Simulation summary

barium cuprate (space group P4/mmm), fluorine at the oxygen position (FO), 1 in 16
functional: r2SCAN
remark: doubtful
substitution energy E_sub: -2.07 eV

PdZnIn₄ (space group P4/mmm), thallium at the indium position (TlIn), 1 in 16
functional: PBEsol
substitution energy E_sub: 0.41 eV

Mg₂AgAlTe₄ (space group I-42m), titanium at the aluminum position (TiAl), 1 in 5
functional: SCAN+rVV10
remark: doubtful: it includes the strain energy of another functional's geometry
substitution energy E_sub: 0.32 eV

TiPdSi (space group Pnma), indium at the silicon position (InSi), 1 in 8
functional: PBEsol
substitution energy E_sub: 2.33 eV

ordered In₀.₂₅Ga₀.₇₅P₀.₇₅Sb₀.₂₅ (space group Pmm2), germanium at the antimony position (GeSb), 1 in 4
functional: PET-MAD-S 1.6 (machine-learned potential)
substitution energy E_sub: 0.11 eV

G-phase MnAl₁₂, lead at the aluminum position (PbAl), 1 in 24
functional: PET-OMat-S (machine-learned potential)
substitution energy E_sub: 1.66 eV

Sb2AsS2 (space group C2/m), Pd substituting for S (3-fold site), 1 in 12
functional: r²SCAN+rVV10+SOC
remark: doubtful: it includes the strain energy of another functional's geometry
substitution energy E_sub: 1.04 eV

YZr₂Zn₉ (space group C2/m), tantalum at the zirconium position (TaZr), 1 in 6
functional: GAM
remark: doubtful: it includes the strain energy of another functional's geometry
substitution energy E_sub: 0.95 eV